First-principles data

We ran vdW-DF3-opt1 on AlAsO4 (Cmmm) and found that its lowest optical phonon at the zone centre (negative if imaginary) is 155.7 cm⁻¹.

When SnVNbTi (F4̄3m) is calculated with SevenNet-l3i5 (machine-learned potential), the lowest optical phonon at the zone centre (negative if imaginary) is 137.2 cm⁻¹.

We ran MACE-MPA-0 (machine-learned potential) on Al₂Ir (Cmcm) and found that its lowest optical phonon at the zone centre (negative if imaginary) is 67.24 cm⁻¹.

When Pt₃Fe₂Mo (P4/mmm) is calculated with PET-OMat-S (machine-learned potential), the lowest optical phonon at the zone centre (negative if imaginary) is 59.97 cm⁻¹.

We ran DFT (PBEsol) on Ga₂RuCa (R3̄m) and found that its lowest optical phonon at the zone centre (negative if imaginary) is 107.5 cm⁻¹.

We ran MEAM (force field) on AlFe₂ (P3̄m1) and found that its lowest optical phonon at the zone centre (negative if imaginary) is 130.5 cm⁻¹.

When Cs2NbBr2I4 (C2/m) is calculated with DFT (PBEsol), the lowest optical phonon at the zone centre (negative if imaginary) is 21.65 cm⁻¹.

We ran DFT (PBEsol) on Pt₆MnMg₅ (Immm) and found that its lowest optical phonon at the zone centre (negative if imaginary) is 82.11 cm⁻¹.

When Cu₄Ni₃Hf₂ (C2/m) is calculated with DFT (PBEsol), the lowest optical phonon at the zone centre (negative if imaginary) is 79.19 cm⁻¹.

We ran PET-OMat-S (machine-learned potential) on In₄Pd₅Zr (P4/mmm) and found that its lowest optical phonon at the zone centre (negative if imaginary) is 33.97 cm⁻¹.

When SnPd₅ (C2/m) is calculated with DFT (PBEsol), the lowest optical phonon at the zone centre (negative if imaginary) is 104.9 cm⁻¹.

When Mo₃Nb₂Ta (Amm2) is calculated with PET-OMAD-S (machine-learned potential), the lowest optical phonon at the zone centre (negative if imaginary) is 121.7 cm⁻¹.

When ZnCd₂BeS₄ (R3m) is calculated with PET-OMat-S (machine-learned potential), the lowest optical phonon at the zone centre (negative if imaginary) is 35.93 cm⁻¹.

We ran DFT (PBEsol) on Ru₂MnAs (Fm3̄m) and found that its lowest optical phonon at the zone centre (negative if imaginary) is 182.6 cm⁻¹.

When Au₂Ca₂PSb (P3m1) is calculated with PET-OMat-S (machine-learned potential), the lowest optical phonon at the zone centre (negative if imaginary) is 45.07 cm⁻¹.

When Pt₄Mo (I4/m) is calculated with PET-OMat-S (machine-learned potential), the lowest optical phonon at the zone centre (negative if imaginary) is 107.4 cm⁻¹.

We ran DFT (PBEsol) on Zn₄Cu₄Ca (I4/m) and found that its lowest optical phonon at the zone centre (negative if imaginary) is 41.51 cm⁻¹.

When AlGa₂P₂Sb (Imm2) is calculated with PET-MAD-S 1.6 (machine-learned potential), the lowest optical phonon at the zone centre (negative if imaginary) is 78.83 cm⁻¹.

When Rh2CoAl3 (P4/mmm) is calculated with MACE-MPA-0 (machine-learned potential), the lowest optical phonon at the zone centre (negative if imaginary) is 108.9 cm⁻¹.

When Cu₂Ag₃Co (P3m1) is calculated with EAM (force field), the lowest optical phonon at the zone centre (negative if imaginary) is 43.35 cm⁻¹.

We ran PET-OMAD-S (machine-learned potential) on Zn₂Ag₈Sc (C2/m) and found that its lowest optical phonon at the zone centre (negative if imaginary) is 74.64 cm⁻¹.

We ran DFT (PBEsol) on HgCd₂S₂Te (I4̄m2) and found that its lowest optical phonon at the zone centre (negative if imaginary) is 34.75 cm⁻¹.

When Ti3Cu4Ge2 (P-62m) is calculated with DFT (PBEsol), the lowest optical phonon at the zone centre (negative if imaginary) is 98.35 cm⁻¹.

We ran DFT (PBEsol) on BaPt4Si4 (I4/m) and found that its lowest optical phonon at the zone centre (negative if imaginary) is 33.05 cm⁻¹.